compound	space group	case	theory	local magnetic moment on Cd in the transition state [μ_B]	V_rel (saddle point) [Å³]	shortest Cd-Al interatomic distance at the saddle point [angstrom]
aluminum (Al)	Fm-3m, cubic	vacancy-mediated migration of Cd, substituting for Al, as a complex with a vacant Al site	DFT (r2SCAN)	0	6.4	2.82